Computed values

HSEsol gives hexagonal NiCo6Ir in No. 187 (remark: doubtful: the run may have ended in a false, metastable or unconverged electronic or spin state) a N(E) within ~0.4 eV of EF of 0.478 states/eV per atom, a spin polarization near the Fermi level of -55.78 % and a largest atomic spin magnetic moment of 2.106 μB.
MS0 gives Re substituting for Cd in chalcopyrite CdGeP2 in I-42d (1 in 10) (remark: doubtful: it includes the strain energy of another functional's geometry) a ΔE_sub of 2.6 eV.
r2SCAN predicts that the neutral N vacancy (VN) (next to 1 Al and 5 Ta) in tetragonal AlMoTa2N2 in No. 129 (simulation box of 48 atoms) has an average outward displacement of the defect's nearest neighbors of -0.099 angstrom and a maximum atomic displacement in the host lattice of 0.289 angstrom.
HSEsol+SOC gives the (100) surface plane of tetragonal Pt3CaP in No. 107 (8.0 Å thick) (remark: doubtful: it includes the strain energy of another functional's geometry) an E_surf of 1.3 J/m^2.